1. Rh$_{6}$In$_{3}$Sn$_{2}$B$_{2}$ (P$\bar{6}$2m): r2SCAN meta-GGA R at λ = 450 nm 46 %, R at λ = 550 nm 49 %, R at λ = 633 nm 51 %, R at λ = 650 nm 52 %
2. Mg$_{2}$Pt$_{5}$ZnSi$_{2}$ (P4/mbm): r2SCAN meta-GGA ħω_p (intraband, unscreened) 4.97 eV, minimum unscreened ħω_p over polarizations 3.54 eV, lowest-energy plasmon 18.61 eV, localised surface plasmon Q factor (−ε$_{1}$/ε$_{2}$) for 633 nm light 0.08, solar absorptance α$_{s}$ (opaque) 38 %, T$_{vis}$ of a 10 nm film 26 %
3. La$_{2}$Pt$_{8}$B (Amm2): r2SCAN meta-GGA V/N 17.9 Å3/atom
4. CrIr$_{5}$P (P4/mmm): r2SCAN meta-GGA R at λ = 450 nm 58 %, R at λ = 550 nm 56 %, R at λ = 633 nm 63 %, R at λ = 650 nm 64 %
5. trigonal Te: r²SCAN + spin-orbit coupling spin-orbit-induced spin splitting in the valence band 160 meV, SOC-induced conduction-band spin splitting 7 meV
6. Li$_{4}$Ce$_{3}$YSe$_{8}$ (R$\bar{3}$m): r2SCAN meta-GGA Ce magnetic moment 1.01 μB
7. Tl4HgBr6 (P4/mnc): r²SCAN+rVV10 computed minimum direct energy gap 1.93 eV, computed band gap with SOC 1.92 eV
8. LiSbF$_{6}$ (R$\bar{3}$): r2SCAN meta-GGA bulk modulus B$_{0}$ 18 GPa
9. La$_{2}$CuGa (Fm$\bar{3}$m): r2SCAN meta-GGA shortest La–Cu distance 3.23 Å, shortest La–Ga distance 3.23 Å
10. C$_{5}$H$_{8}$F$_{4}$N$_{2}$O (C2/c): HSE06 hybrid DFT computed bandgap energy 6.41 eV
11. La4NiGe3 (Pmm2): r2SCAN meta-GGA average La Bader charge 1.24 e, average Ni Bader charge -1.07 e, average Ge Bader charge -1.29 e
12. NaAg$_{2}$AcCl$_{6}$ (R3): r²SCAN + spin-orbit coupling spin-orbit-induced spin splitting in the valence band 1 meV, linear-in-k valence-band spin-splitting parameter 0.05 eV Å, SOC-induced conduction-band spin splitting 0.00 meV